Within DFT-PBEsol, LiZnGa2 (P2/m) is found to have a heat of formation of -0.15 eV/atom.
Within LAK, Zr2InN (P63/mmc) (remark: doubtful: it includes the strain energy of another functional's geometry) is found to have a heat of formation of -1.10 eV/atom.
Within PET-OMat-S (machine-learned potential), AlPtMo6 (Pm-3) is found to have a heat of formation of -0.20 eV/atom.
NbAlPbLaO6 (F-43m) was studied in DFT-PBE, where its heat of formation equals -2.57 eV/atom.
InScYN3 (P3m1) was studied in DFT (r2SCAN) (remark: doubtful: it includes the strain energy of another functional's geometry), where its heat of formation equals -1.33 eV/atom.
Within DFT-PBEsol, Zn2SSe (P3m1) (P3m1 order with 25% unlike pairs) is found to have a heat of formation of -0.73 eV/atom.
Within PET-OMat-S+D3(BJ) (machine-learned potential), GaInSSe (P-6m2) is found to have a heat of formation of -0.55 eV/atom.
Within revPBE+D3(BJ), Si3P4 (P63/m) (remark: doubtful: it includes the strain energy of another functional's geometry) is found to have a heat of formation of 0.15 eV/atom.
LiAlF4 (R-3m) was studied in PET-MAD-S 1.6+D3(BJ) (machine-learned potential), where its heat of formation equals -3.38 eV/atom.
Within DFT-PBE, TiSnS4 (P3m1) (remark: doubtful: it includes the strain energy of another functional's geometry) is found to have a heat of formation of -0.78 eV/atom.
Within RPBE, SnTiCaSrO6 (Pmm2) (remark: doubtful: it includes the strain energy of another functional's geometry) is found to have a heat of formation of -2.39 eV/atom.
Within MACE-MPA-0+D3(BJ) (machine-learned potential), lithium thioantimonate (P-43m) is found to have a heat of formation of -0.80 eV/atom.
BiSc6Sb (P-6m2) was studied in DFT-PBE, where its heat of formation equals -0.41 eV/atom.
Within DFT-PBE, Pb3ZrTi2S9 (P-3m1) is found to have a heat of formation of -0.84 eV/atom.
Within PET-OMAD-S (machine-learned potential), PtAgMo6 (Pm-3) is found to have a heat of formation of 0.12 eV/atom.
Within PET-OMAD-S (machine-learned potential), BaCaPd4P4 (I4/mmm) is found to have a heat of formation of -0.84 eV/atom.
4H-tin disulfide was studied in optB88-vdW (remark: doubtful: it includes the strain energy of another functional's geometry), where its heat of formation equals -0.55 eV/atom. Experimentally, SnS2 (P-3m1) has a formation enthalpy of -154 kJ/mol (298 K).
In2NTe (R-3m) was studied in PW91, where its heat of formation equals 0.21 eV/atom.
Ga4AsSb3 (Cmmm) was studied in DFT (r2SCAN), where its heat of formation equals 0.25 eV/atom.
Co2Ru2GeSi3 (Pm) was studied in DFT-PBE (remark: doubtful: it includes the strain energy of another functional's geometry), where its heat of formation equals -0.42 eV/atom.
Within SevenNet-l3i5 (machine-learned potential), CsCl-type RbI (Pm-3m) is found to have a heat of formation of -1.56 eV/atom. Experiment gives RbI (B1, Fm-3m) a formation enthalpy of -333.9 kJ/mol (298.15 K).
NbMoCr2N2 (P4mm) was studied in PET-OMat-S (machine-learned potential), where its heat of formation equals -0.48 eV/atom.
Within DFT-PBE, NbZr2O6 (Immm) (remark: doubtful: it includes the strain energy of another functional's geometry) is found to have a heat of formation of -2.98 eV/atom.
Al5Ga2N7 (R3m) was studied in DFT (LDA) (remark: doubtful: it includes the strain energy of another functional's geometry), where its heat of formation equals -1.48 eV/atom.